Calculated properties

According to LAK on r2SCAN geometries, an O atom (bonded to 1 In, 1 Ga and 2 Zn; to 2 In and 2 Zn without the defect; 1.84 Å from the defect) at an O vacancy holding one H (charge +1; as H on metal; the missing O was bonded to 1 In, 1 Ga and 2 Zn; nearest metals Ga at 1.9 Å, In at 2.2 Å, Zn at 2.3 Å, Zn at 2.5 Å and Zn at 3.6 Å) in amorphous InGaZnO4 (cooled at 270 K/ps) (remark: such values missed their lab check; a learned potential made the glass; includes a lasting rearrangement of the glass; the sign means little, as η is near 1) has a quadrupole coupling C_Q of ¹⁷O of 2.44 MHz.